Calculated properties

Calculations on C6H16O14 (P-1) (-1% (001) biaxial strain) with rVV10 yield a largest H–ligand distance in the first coordination shell of 1.016 Å.